Ge<sub>3</sub>Si<sub>3</sub>N<sub>8</sub> (C2, No. 5), nitrogen-site carbon (C<sub>N</sub>) (site 2 of 4), 1/16 substitution
functional: PBE0@PBE
remark: doubtful
calculated widest gap in the density of states around E<sub>F</sub>: 2.950 eV

CdCr2Se4 (I41/amd), Au substituting for Cd, 1 in 4
functional: r2SCAN
remark: doubtful: the moment doesn't fit the electron count, so bands are partly filled on this k-mesh
calculated widest gap in the density of states around E<sub>F</sub>: 0.556 eV
calculated electronic gap between occupied and empty levels: 0.000 eV
experiment: undoped CdCr2Se4 (spinel, Fd-3m): optical gap 1.35 eV (190 K, optical absorption edge)

MgZn<sub>7</sub>O<sub>8</sub> (P3m1, No. 156), oxygen-site nitrogen (N<sub>O</sub>) (site 8 of 8), doped with 4.17% nitrogen
functional: HSE06
remark: doubtful: a missing or small moment may come from starting with too little spin, or none
calculated widest gap in the density of states around E<sub>F</sub>: 2.161 eV
calculated electronic gap between occupied and empty levels: 0.000 eV
total magnetization of the cell: 0.000 Bohr magnetons
maximum site-projected spin moment: 0.000 Bohr magnetons

InGaSSe (R3m), neutral S vacancy, 28-atom cell
functional: PBE+D3(BJ)
calculated widest gap in the density of states around E<sub>F</sub>: 0.497 eV
calculated electronic gap between occupied and empty levels: 0.497 eV

LiNbO3-type LiTaO<sub>3</sub>, tantalum-site niobium (Nb<sub>Ta</sub>), 1/8 substitution
functional: PBE0@PBE
calculated widest gap in the density of states around E<sub>F</sub>: 6.278 eV
calculated electronic gap between occupied and empty levels: 6.278 eV
experiment: undoped LiTaO3 (R3c): band gap 4.7 eV

SnSi<sub>2</sub>Ge<sub>3</sub> (Pmn2<sub>1</sub>, No. 31), silicon-site aluminum (Al<sub>Si</sub>) (site 1 of 2), 1/8 substitution
functional: r2SCAN
remark: doubtful
calculated widest gap in the density of states around E<sub>F</sub>: 0.224 eV

Cu<sub>2</sub>AlGaSe<sub>4</sub> (I-4, No. 82), selenium-site bismuth (Bi<sub>Se</sub>), 1/16 substitution
functional: HSEsol
calculated widest gap in the density of states around E<sub>F</sub>: 0.384 eV
calculated electronic gap between occupied and empty levels: 0.000 eV
experiment: undoped CuAl0.5Ga0.5Se2 (alloy): band gap 2.21 eV (single crystal, 10 K, from A exciton series, wavelength-modulated reflectivity)

rock salt MgO, neutral magnesium-site vacancy (V<sub>Mg</sub>), 32-atom simulation cell
functional: PBEsol
remark: doubtful: the moment doesn't fit the electron count, so bands are partly filled on this k-mesh
calculated widest gap in the density of states around E<sub>F</sub>: 4.746 eV
calculated electronic gap between occupied and empty levels: 0.000 eV
experiment: undoped MgO (Fm-3m): band gap 7.7 eV (approximate)